Within r2SCAN, F on O's site next to interstitial N in monoclinic HfO2 (space group P21/c) (charge 0, at a 3-fold site of O, C1 symmetry, local vibrational mode: the only one, mainly a stretch of O-N) (remark: its lab check passed, but had no case like this) is found to have an isotope shift of the harmonic wavenumber (¹⁵N in place of ¹⁴N at the defect's N) of -17.7 cm-1 and an isotope shift of the harmonic wavenumber (¹⁸O in place of ¹⁶O at an O 1.50 Å from the defect's N) of -15.5 cm-1.

An O atom (bonded to 2 In and 1 Ga; 2.65 Å from the defect) at interstitial H (charge -1; as H on metal; nearest metals In at 1.8 Å, Ga at 1.8 Å, In at 3.1 Å, Ga at 3.1 Å and In at 3.4 Å) in amorphous In-Ga-Zn oxide (In:Ga:Zn = 3:1:1) was studied in r2SCAN (remark: not checked against measurements; a learned potential made the glass; usually not the lowest form at this charge; without the cell's charged background, about 0.2 eV higher per unit of positive charge; with the core hole its sign may differ), where its initial-state O 1s binding-energy shift (relative to its element's mean in the defect-free film) equals -0.11 eV and its initial-state O 1s binding-energy shift (relative to the same atom without the defect) equals -0.31 eV.

Within r2SCAN+rVV10, methoxo(methyl)bis(methylcyclopentadienyl)hafnium adsorbed on a full inhibitor layer of 3-hexyne (bound by hexyne → C6H9* + ½ H2; 3.2 per nm²) on pristine Ru(0001) (1.57 nm² cell) (remark: not checked against measurements) is found to have a molecular adsorption energy (negative if bound) of -0.73 eV.

Within r2SCAN with HSE06 band edges, a carbon-for-oxygen substitution in anatase TiO2 (space group #141) is found to have a zero phonon line (hole capture at charge -2) of 2.65 eV, a relaxation energy (hole capture at charge -2) of 0.72 eV, a mean phonon energy (hole capture at charge -2) of 75 meV, a lower bound on the Huang Rhys factor (hole capture at charge -2) of 9.6, a classical barrier to nonradiative capture (hole capture at charge -2) of 1.29 eV and an emission width at 300 K (hole capture at charge -2) of 0.58 eV.

Fe(CO)2(PH3)⁻ formation through loss of neutral CO in DEA to gaseous Fe(CO)3(PH3) was studied in ωB97M-V//ωB97X-D3(BJ) (remark: not checked against measurements; the double hybrid and the other functionals disagree; a ground state's spin is unsure), where its thermochemical threshold energy at 0 K equals 0.64 eV.

the gas-phase reaction B(OEt)3 + H2O → B(OH)(OEt)2 + EtOH was studied in transition-state theory on ωB97M-V//PBE0-D3(BJ) (remark: not checked against measurements; the barrier from the reactants' complex may be much higher), where its log10 of the rate per molecule in s⁻¹ under 100 Pa of the co-reactant (200 °C) equals -8.0, its log10 of the rate per molecule in s⁻¹ under 100 Pa of the co-reactant (300 °C) equals -6.2 and its log10 of the rate per molecule in s⁻¹ under 100 Pa of the co-reactant (400 °C) equals -4.9.

The reaction HF(g) → HF(surface, split or whole) on surface obtained by adsorbing 0.9 HF per nm² on bare a-Al2O3 (1.11 nm² cell) was studied in RPBE//r2SCAN+rVV10 (remark: not checked against measurements; a rebuilt layer, which a real surface needn't reach; one patch of a glass that a learned potential made), where its mean reaction energy (from zero up to this coverage) equals -2.30 eV.

A Ga atom (bonded to 4 O; to 5 O without the defect; 2.64 Å from the defect) at interstitial H (charge +1; as a hydroxyl; nearest metals Ga at 2.5 Å, Ga at 2.6 Å, In at 2.7 Å, Ga at 2.7 Å and In at 2.9 Å) in In-Ga-O in the amorphous phase (In:Ga at. ratio 1:2) was studied in HSE06 on r2SCAN geometries (remark: such values missed their lab check; a learned potential made the glass; includes a lasting rearrangement of the glass; the sign means little, as η is near 1), where its quadrupole coupling C_Q of ⁷¹Ga equals 14.2 MHz.

Within r2SCAN ΔSCF on r2SCAN+rVV10 geometries, an O atom (bonded to C, and to Zr of the surface; accepting an H bond from O) of intact adsorbed acetylacetone (enol) on clean monoclinic ZrO2(-111) surface (coverage 0.75 per nm²) (remark: its lab check passed, but had no case like this; at best metastable, as a reacted form is lower) is found to have a core-level O 1s binding energy (from the vacuum level of the adsorbate-free surface, calibrated to one measured line) of 535.95 eV, a core-level O 1s binding-energy shift (relative to the substrate's own line) of 0.80 eV, an initial-state part of the O 1s shift (relative to the substrate's own line) of -0.04 eV and a final-state (screening) part of the O 1s shift (relative to the substrate's own line) of 0.84 eV.

A titanium interstitial in beta-Si3N4 (charge +1, spin 3/2, about S6 symmetry, nucleus: Si with 4 N at 1.71 to 1.76 Å, 2.82 Å from the atom with the most spin, mean of 6 alike) was studied in HSE06 (remark: the isotropic part lacks core polarization), where its isotropic ²⁹Si hyperfine coupling a equals -0.18 MHz and its axial ²⁹Si hyperfine coupling b (A∥ = a + 2b) equals -0.83 MHz.

Within optB88-vdW//rev-vdW-DF2, cyclo[CH(SiI)CHCHCHCH]/PtSi(011), Si-terminated (axes b < a < c) (remark: the same calculation in rev-vdW-DF2 missed its lab check; some starts fell apart, so it may be short-lived) is found to have a formation energy (against HI(g), SiH4(g), CH4(g) and H2(g)) of 3.13 eV.

Within rev-vdW-DF2//r2SCAN+rVV10, the reaction O-H* + (O)2WF4* → (O)3WF3* + HF (later ligand exchange; following O-H* + WF6 → O-WF5* + HF and then O-H* + O-WF5* → (O)2WF4* + HF; the grafted W is bonded to two O of the surface) on OH-covered a-SiO2 with 4.1 OH nm⁻² (1.45 nm² cell) (remark: not checked against measurements; may be largely strain; one patch of a glass that a learned potential made) is found to have a reaction energy (to the separated products) of 1.06 eV and a reaction energy (to the adsorbed products, before desorption) of 1.96 eV.

Within HSE06 on r2SCAN geometries, an O atom (bonded to 1 Ga and 2 Zn; 2.77 Å from the defect) at an O vacancy (charge 0; the missing O was bonded to 1 In and 3 Zn; nearest metals Zn at 1.7 Å, Zn at 1.9 Å, In at 2.0 Å, Zn at 2.5 Å and Ga at 3.5 Å) in amorphous InGaZnO4 (a-InGaZnO4) (remark: such values missed their lab check; a learned potential made the glass; it may ionize in a larger cell) is found to have a quadrupole coupling C_Q of ¹⁷O of 4.92 MHz.

Within r2SCAN-D4//ωB97X-D3(BJ), the gas-phase oxidative addition CoCp(CO) + CH3OH → CoH(CH3O)Cp(CO) (remark: the same calculation in ωB97M-V missed its lab check on activation energies) is found to have an activation enthalpy at 298 K (from separated reactants, singlet path) of 34.9 kJ/mol.

the gas-phase ligand exchange Pt(MeCp)(CH3)3 + SiH3N(CH3)2 → Pt(N(CH3)2)(MeCp)(CH3)2 + SiH3CH3 was studied in PBE0-D3(BJ)//ωB97X-D3(BJ) (remark: not checked against measurements), where its reaction enthalpy at 298 K equals 69.2 kJ/mol.

Within r2SCAN-D4//ωB97X-D3(BJ), Br⁺ fragment ion production via e⁻ + CF2ClBr → CF2Cl + Br⁺ + 2e⁻ in the gas phase is found to have a thermochemical threshold energy at 0 K of 14.47 eV.

Within HSE06, a carbon interstitial in cubic AlAs (remark: a lower state may be missing; this method missed its lab check) is found to have a highest stable charge of 1 e and a lowest stable charge of -2 e.

the dissociative (e,2e) ionization of gas-phase RuO(OH) to OH⁺ and neutral RuO was studied in ωB97M-V//ωB97X-D3(BJ) (remark: not checked against measurements; a ground state's spin is unsure), where its thermochemical threshold energy at 0 K equals 16.85 eV.

the reaction CH2NH2* → CH2NH* + H* on Rh(111) was studied in harmonic transition-state theory on RPBE//rev-vdW-DF2, where its log10 of the forward rate constant in s⁻¹ (200 °C) equals -0.4, its log10 of the forward rate constant in s⁻¹ (300 °C) equals 1.9, its log10 of the forward rate constant in s⁻¹ (400 °C) equals 3.5 and its log10 of the backward rate constant in s⁻¹ (300 °C, per site at unit coverages) equals 2.6.

Within RPBE//rev-vdW-DF2, the reaction CH3NC(CH3)NC* → CH3CNCH3* + CN* on Al/Rh-terminated RhAl(110) (remark: not checked against measurements) is found to have a reaction energy (each species adsorbed separately) of 0.23 eV.

Within r2SCAN-D4//ωB97X-D3(BJ), the dissociative attachment process e + PtOCl → Cl + PtO⁻ in the gas phase (remark: not checked against measurements; a ground state's spin is unsure) is found to have a thermochemical threshold energy at 0 K of 1.44 eV.

Y-substituted wurtzite AlN (33.3% cation-site substitution) ((0001) film at +2% biaxial strain, one quasi-random Al32Y16N48 cell) was studied in LDA (remark: not checked against measurements), where its lattice constant a equals 3.391 Å and its lattice constant c equals 4.989 Å.

near-interfacial V_O in Si0.75Ge0.25(001)/SiO2/HfO2 (Si0.75Ge0.25 pseudomorphic to Si) (2.6 Å into the amorphous SiO2 from interface 1, the upper (001) face of Si0.75Ge0.25 against SiO2, total charge +1, reaction: among the atoms of Si-H-Si, a step that breaks Si-H and forms O-H) was studied in HISS (remark: one path at one site in one model; not checked against measurements), where its reaction energy (final less initial state) equals 1.32 eV.

Within scalar-relativistic r2SCAN, a free pair of neutral titanium and zinc atoms (lowest electronic state found, positive if the Zn end is positive) is found to have a dipole moment (1.8 Å apart) of -1.01 D, a dipole moment (2 Å apart) of -0.65 D, a dipole moment (2.2 Å apart) of -0.63 D and a dipole moment (2.4 Å apart) of -0.71 D.

An aluminum-for-silicon substitution next to an oxygen interstitial in 4H-SiC (4H polytype, charge 0, spin 1/2, on the quasi-cubic site of Si, about Cs symmetry, nucleus: Si with 1 O at 1.67 Å and 3 C at 1.83 to 1.85 Å, 2.63 Å from the atom with the most spin) was studied in HSE06 (remark: the isotropic part lacks core polarization), where its principal ²⁹Si hyperfine value (smallest in size) equals -42.3 MHz, its principal ²⁹Si hyperfine value (middle in size) equals -42.5 MHz and its principal ²⁹Si hyperfine value (largest in size) equals -53.6 MHz.

the gas-phase reaction WCl(OH)5 → WCl(OH)4 + OH was studied in a collision-limit estimate on ωB97M-V//PBE0-D3(BJ) (remark: not checked against measurements), where its log10 of an upper bound on the high-pressure rate constant in s⁻¹ (200 °C) equals -14.4, its log10 of an upper bound on the high-pressure rate constant in s⁻¹ (300 °C) equals -8.7 and its log10 of an upper bound on the high-pressure rate constant in s⁻¹ (400 °C) equals -4.7.

Within ωB97X-D3(BJ), the gas-phase protonolysis TS for SiCl(CH3)3 + N2H4 → SiCl(CH3)2(NHNH2) + CH4 (singlet path) is found to have a Si-C distance (breaking bond) of 2.19 Å, a Si-C Mayer bond order (breaking bond) of 0.62, a H-N distance (breaking bond) of 1.38 Å, a H-N Mayer bond order (breaking bond) of 0.29, a Si-N distance (forming bond) of 1.92 Å and a Si-N Mayer bond order (forming bond) of 0.73.

an isolated pair of neutral Cr and Ga atoms (lowest electronic state found, spin-unrestricted) was studied in scalar-relativistic MP2 (remark: unlike r2SCAN's), where its net number of unpaired spins (1.3 Å apart) equals 1, its net number of unpaired spins (1.4 Å apart) equals 1 and its net number of unpaired spins (2.2 Å apart) equals 7.

The reaction Si-H + CH3OH → Si-OCH3 + H2 of one molecule with one Si-H bond in hydrogenated amorphous silicon nitride (SiN:H) with 20% H (modelled as Si44N62H26) (at one 1.47 Å bond picked as typical, with the attacked Si bonded to H at 1.47, N at 1.70, N at 1.73 and N at 1.78 Å, and the leaving H to 1 Si) was studied in r2SCAN+rVV10 (remark: not checked against measurements; the glass is a bond-switching model), where its energy of the molecule beside the bond before it reacts (relative to the free gas and the empty glass) equals 0.40 eV.

Within r2SCAN, a Ga atom (bonded to 4 O; to 5 O without the defect; 2.35 Å from the defect) at an O vacancy (charge 0; the missing O was bonded to 4 Ga; nearest metals Ga at 1.3 Å, Ga at 1.6 Å, Ga at 2.3 Å, Ga at 2.3 Å and Ga at 3.4 Å) in In-Ga-O in the amorphous phase (In:Ga at. ratio 1:5) (remark: such values missed their lab check; a learned potential made the glass; the sign means little, as η is near 1) is found to have a quadrupole coupling C_Q of ⁷¹Ga of -13.3 MHz and a field-gradient asymmetry η of 0.98.

Within r2SCAN with semicore states, an O atom (bonded to 3 In and 1 Zn at 2.02 to 2.23 Å) in amorphous In-Zn oxide (In:Zn = 5:1) (defect-free, quenched sample 1) (remark: such values missed their lab check; a learned potential made the glass) is found to have a quadrupole coupling C_Q of ¹⁷O of -1.42 MHz.

Within r2SCAN, a nitrogen interstitial in cubic AlRu (space group #221) (most stable site, N next to 2 Al and 4 Ru, N taken from N2 gas) (remark: not checked against measurements) is found to have a solution energy (without zero-point energy) of 0.44 eV and a solution energy (with zero-point energy) of 0.48 eV.